r²SCAN+rVV10 predicts that a top Al atom (originally bonded to 6 F) carrying 2 Br (the surface has 2 F fewer) on α-AlF3(01-12) at its sixfold site (1.92 nm² cell) (remark: a state may be metastable) has an atoms-in-molecules (AIM) Bader charge of Al of 2.59 e, a total Bader charge of the ligands of -1.50 e, an outward shift of the Al atom of -0.07 Å, a bond length from the Al atom to its nearest bonded surface atom of 1.78 Å and a number of bonds anchoring the aluminum atom to the surface that remain of 4.